Calculated properties

DFT (PBEsol) gives a Co-on-Ni substitution in In5 Ni2 Zr1 [C2/m] (substitution level 1/8) a substitution energy of 0.55 eV.

r2SCAN meta-GGA predicts that Hg substituting for Zn (site 2 of 3) in CsCdZn3As3 [Pmm2] (1 in 12) has a substitution energy of 0.83 eV.

WC gives a neutral vacancy on the Ag sublattice (site 1 of 2) in Ag2 Mg1 Mn1 O4 [P2/m] (32 atoms per supercell) a total spin moment per cell of 11 Bohr magnetons and a maximum site-projected spin moment of 2.753 Bohr magnetons.

PBE0 gives SiSe2 [P21/c] a calculated widest band gap in the vicinity of the Fermi level of 4.187 eV and a calculated energy separation between the highest filled and lowest empty states of 4.187 eV. Measurements on SiSe2 (phase not stated) find a band gap of 2.4 eV.

SevenNet-l3i5 (machine-learned potential) predicts that a neutral Al-on-Sb antisite in Ga2Al2P3Sb [P3m1] (32-atom cell, from the pure elements) has a formation enthalpy of 0.85 eV.

HSE06@PBE predicts that the (11-20) surface of PbCdSTe [R3m] (6.3 Å film) has a calculated bandgap of 2.50 eV.

HSE06+D3(BJ) gives Cl substituting for Br in YbOBr [P4/nmm] (1 in 8) (remark: doubtful; 4f levels left out) a calculated widest band gap in the vicinity of the Fermi level of 5.565 eV.

r²SCAN+SOC predicts that the Pt3 Rh1 V2 (110) surface [Pmm2] (d_slab = 8.7 Å) has a specific surface energy of 2.21 J m-2.

BLYP gives a Co-on-Si substitution (next to 4 Si) in Ge1 Si2 [Pmna] (substitution level 1/16) (remark: doubtful: it includes the strain energy of another functional's geometry) a substitution energy of 1.30 eV.

HSE06 hybrid DFT predicts that Ga1 Sr1 Zn1 [P63/mmc] has a calculated bandgap of 0.00 eV.

HISS predicts that a neutral Pt vacancy (site 4 of 5) in MoFePt14 [P4/mmm] (32-atom cell) has a density of states N(E) averaged over approximately EF ± 0.4 eV of 0.504 states/eV per atom, a spin polarization P close to the Fermi level of -20.65 %, a total spin moment per cell of 15.73 Bohr magnetons and a maximum site-projected spin moment of 3.894 Bohr magnetons.

PET-MAD-S 1.6 (machine-learned potential) predicts that Zn2CdS2Se [Cmc21] has an atomic volume of 22.3 A^3/atom.